According to HISS, InAl2NAs2 (Cm, No. 8) (remark: doubtful) has a theoretical Eg^dir of 0.569 eV.